First-principles data

[r2SCANh] Y27SbN26 [Fm-3m]: E_f = -1.85 eV/atom
[r2SCAN+rVV10] cubic Na2WO4 (sodium tungsten oxide) [#227]: E_f = -2.36 eV/atom; vs experiment: formation enthalpy -370.2 kcal/mol (298 K)
[hybrid DFT (HSE06)] monoclinic Na2ZnNbP3O12 [#9]: E_f = -2.33 eV/atom
[r2SCAN+rVV10] orthorhombic RbBiCl4 (rubidium bismuth chloride) [#36]: E_f = -1.61 eV/atom
[r2SCAN+rVV10] Mg2GaPN4 [Pmn21]: E_f = -1.03 eV/atom
[r2SCAN+rVV10] tetragonal PbLi2GeS4 [#121]: E_f = -0.96 eV/atom
[r2SCAN+rVV10] Ca2Ge [Pnma]: E_f = -0.73 eV/atom
[DFT (r2SCAN)] orthorhombic Sr-Pt compound Sr3Pt [#62], non-spin-polarized: E_f = -0.54 eV/atom
[r2SCANh] tetragonal Ti16CaSr7Ba8O48 [#139]: E_f = -3.45 eV/atom
[DFT (r2SCAN)] B2 YIn [Pm-3m]: E_f = -0.60 eV/atom
[DFT (r2SCAN)] D022 HfAl3 [I4/mmm]: E_f = -0.42 eV/atom
[r2SCAN+rVV10] bcc Ta: E_f = 0.00 eV/atom